According to hybrid DFT (HSE06), MgLa2SiO6 (#87) has a formation energy from the elements of -3.33 eV atom⁻¹.
According to SCAN+rVV10, RbAgGaF6 (C2) has a formation energy from the elements of -2.38 eV atom⁻¹.
At the hybrid DFT (HSE06) level, MgHfZnGa (#47) shows a formation energy from the elements of -0.29 eV atom⁻¹.
According to DFT (r2SCAN), Zn3GaAlO6 (#160) has a formation energy from the elements of -2.03 eV atom⁻¹.
At the rev-vdW-DF2 level, Zr2TiRh9 (#164) (remark: doubtful: it includes the strain energy of another functional's geometry) shows a formation energy from the elements of -0.67 eV atom⁻¹.
At the DFT (r2SCAN) level, La2CuAl7 (#99) shows a formation energy from the elements of -0.46 eV atom⁻¹.
According to RPA@r2SCAN, Ti2TaB6 (#191) has a formation energy from the elements of -0.96 eV atom⁻¹.
According to hybrid DFT (HSE06), Zn5Se4Te (#12) (remark: doubtful: it includes the strain energy of another functional's geometry) has a formation energy from the elements of -0.49 eV atom⁻¹.
At the r2SCAN+rVV10+SOC level, BaBi2S4 (R-3m) shows a formation energy from the elements of -0.92 eV atom⁻¹.
At the PET-OMat-S (machine-learned potential) level, FeGa2Se4 (I-42m) shows a formation energy from the elements of -0.44 eV atom⁻¹.
At the DFT (PBEsol) level, Ti2Re (P-3m1) shows a formation energy from the elements of -0.31 eV atom⁻¹.
At the DFT (r2SCAN) level, InAlPBi (#17) shows a formation energy from the elements of -0.19 eV atom⁻¹.
At the GAM level, Zr2ZnAl3 (R-3m) shows a formation energy from the elements of -0.54 eV atom⁻¹.
According to hybrid DFT (HSE06), yttrium niobate (#141) has a formation energy from the elements of -3.28 eV atom⁻¹.
At the r2SCAN+SOC level, TiMoRu2 (#63) (remark: doubtful: it includes the strain energy of another functional's geometry) shows a formation energy from the elements of -0.32 eV atom⁻¹.
At the r2SCAN+D3(BJ)-ATM level, lanthanum orthoantimonate (#88) shows a formation energy from the elements of -2.56 eV atom⁻¹.
According to PET-OMat-S (machine-learned potential), MgCaSe2 (#160) has a formation energy from the elements of -1.47 eV atom⁻¹.
According to hybrid DFT (HSE06), Zn2GaNO2 (#36) has a formation energy from the elements of -1.20 eV atom⁻¹.
At the SCAN+rVV10 level, LaTi2SnC (P4/mmm) shows a formation energy from the elements of -0.39 eV atom⁻¹.
According to WC, V4CN3 (#35) (remark: doubtful: it includes the strain energy of another functional's geometry) has a formation energy from the elements of -1.25 eV atom⁻¹.
According to RPA@r2SCAN, Mg2ScIn (#123) has a formation energy from the elements of -0.25 eV atom⁻¹.
According to SCAN+rVV10, RbLiTiF6 (P312) has a formation energy from the elements of -3.55 eV atom⁻¹.
At the DFT (PBEsol) level, NaAg3Cl3Br (#123) shows a formation energy from the elements of -0.75 eV atom⁻¹.
At the LAK level, Fe3GaSn2 (P6/mmm) (remark: doubtful: it includes the strain energy of another functional's geometry) shows a formation energy from the elements of 0.15 eV atom⁻¹.